formula  symmetry  theory  remark  result
Ga2InZn  P4/mmm  r2SCAN  -  ΔE_f 0.20 eV/atom
AlAsIn5Sb5  P3m1  PBEsol  -  V/N 32.6 Å³/atom
C2Ga2HfMo3  P3m1  SevenNet-l3i5 (machine-learned potential)  -  lowest zone-center optical phonon frequency (negative if imaginary) 53.40 cm^-1
CoRhTa2  P4/mmm  r2SCAN  doubtful  mean Fermi velocity ⟨v_F⟩ 3.963 10⁵ m/s
HfNbOSc2  P4/mmm  HSE06  -  density of states N(E) averaged over approximately E_F ± 0.2 eV 0.615 states/eV per atom
AsN3Sc4  Pm-3m  PBEsol  -  V/N 13.5 Å³/atom
PbSnTe4Zn2  C2/m  r2SCAN+SOC  -  density of states N(E) averaged over approximately E_F ± 0.2 eV 0.228 states/eV per atom
Cu2S2Se2SiZn  Fmm2  PBEsol  -  V/N 19.1 Å³/atom